Calculated properties

ZnMnAsO (P4/nmm), neutral Oᵢ, supercell of 32 atoms | r2SCAN+rVV10 (remark: doubtful) | total spin moment per cell 1.223 μB